Computed values

[ωB97M-V//ωB97X-D3(BJ)] reaction GeCl3(OSiH3)⁺(g) → GeCl3⁺(g) + SiH3O(g) (remark: not checked against measurements; the ion is at best metastable): dissociation energy at 0 K = 2.26 eV
[rev-vdW-DF2] β-Si3N4(0001) with 6.0 NH2/nm² and 6.0 NH/nm², band of the N-C stretch of CH3 bonded to N (mixed with the skeletal bend at N bonded to two C and Hf; the highest in wavenumber of 3 such; one mode per cell) at the reacting site after the step N-H* + Hf(NEtMe)4 → N-Hf(NEtMe)3* + HNEtMe, cell area 1.5 nm² (remark: the product may have lower forms): mean length of the stretching bonds = 1.456 Å
[r2SCAN+rVV10] isolated potassium atom on a free-standing hexagonal BN monolayer with a single boron vacancy, transition-state structure for through-plane migration across the sheet: deformation energy of the sheet = 2.44 eV
[HISS] m-HfO2, oxygen vacancy adjacent to hafnium-site zirconium (V(O)–Zr(Hf)), oxygen site having 4 hafnium neighbours, mean distance 2.20 Å, excess of spin-up over spin-down worth 1 μB at charge -1 and 0 μB at charge -2 (remark: the spin is unsure; such values missed their lab check): vertical photoionization energy (electron release from charge -2) = 0.97 eV